Simulation summary

compound  system  functional  remark  BE(O 1s) relative to E_vac of the surface prior to adsorption (single-line experimental calibration) [eV]  O 1s core-level shift with respect to the substrate line [eV]
clean monoclinic HfO2(001) surface  O atom (bonded to C and Al, and to Hf of the surface) of intact adsorbed AlMe2(OiPr), surface concentration Γ = 0.95 nm⁻²  PBEsol ΔSCF on r²SCAN+rVV10 geometries  its lab check passed, but had no case like this; the surface is metastable, as it has a lower form; at best metastable, as a reacted form is lower; a bond of the surface opens  537.63  1.44